DFT results

Formula & Symmetry & System & Functional & Result \\
\hline
CaCoSi$_{2}$ & #11 & - & r²SCAN & net magnetic moment 0.00 μB per atom \\
BCr$_{3}$O$_{6}$ & #62 & - & r²SCAN & formation energy -2.46 eV per atom \\
K3Ca2Cl7 & Cmc21 & - & r²SCAN & density 2.04 g/cm³; cohesive energy 3.82 eV/atom \\
N$_{6}$TiY$_{8}$ & #148 & (0001) slab & r²SCAN & surface energy 0.97 J/m² \\
strontium zirconium oxide & #62 & - & HSE06 & theoretical least direct gap 5.38 eV; theoretical band gap with spin-orbit coupling 5.33 eV \\
Ca2Pd2Al & C2/c & - & r²SCAN & phonon-limited resistivity at 300 K along the best direction in r2SCAN, with any correction for spin-orbit coupling 10.67 μΩ cm \\
Au$_{6}$CaSi$_{2}$ & #123 & - & Meep, on r2SCAN & wire-grid extinction ratio at 193 nm 15.5 dB; wire-grid transmittance at 193 nm 26 % \\
La4Ni2InB6 & Cmmm & - & r²SCAN & formation energy -0.25 eV per atom \\